Simulation summary

- N on O's site near the interface of SiO2 on the polar faces of Al0.25Ga0.75N, 5.5 Å into the amorphous SiO2 from interface 2, the N face, (000-1), of Al0.25Ga0.75N against SiO2, at a site bonded to 2 Si: TASK (remark: one site in one model; its depth differs with its charge; the same calculation in HSE06 missed its lab check) 0/-1 trap level above the Al0.25Ga0.75N valence band edge 2.38 eV
- a Ga vacancy near the interface of Si3N4 on the polar faces of Al0.25Ga0.75N, 3.2 Å into the Al0.25Ga0.75N from interface 1, the metal face, (0001), of Al0.25Ga0.75N against Si3N4: r2SCAN (remark: one site in one model; the same calculation in HSE06 missed its lab check) 0/-1 trap level above the Al0.25Ga0.75N valence band edge 1.12 eV, -1/-2 trap level above the Al0.25Ga0.75N valence band edge 1.44 eV, -2/-3 trap level above the Al0.25Ga0.75N valence band edge 1.90 eV
- interstitial O in the near-interface region of the Al2O3/Al0.25Ga0.75N(0001) system, 3.8 Å into the amorphous Al2O3 from interface 1, the Ga face, (0001), of Al0.25Ga0.75N against Al2O3, bonded to 2 Al + 1 O at charge 0, bonded to 3 Al at charge -2: HSE06 (remark: one site in one model; a metastable level; this method missed its lab check) 0/-1 trap level above the Al0.25Ga0.75N valence band edge 1.74 eV, (0/-1) charge transition level below the CBM of Al0.25Ga0.75N 1.98 eV, E(0/-1) − EV, with EV of amorphous Al2O3 2.27 eV, conduction band minimum of amorphous Al2O3 minus the (0/-1) charge transition level 3.17 eV, -1/-2 trap level above the Al0.25Ga0.75N valence band edge 1.40 eV, (-1/-2) charge transition level below the CBM of Al0.25Ga0.75N 2.32 eV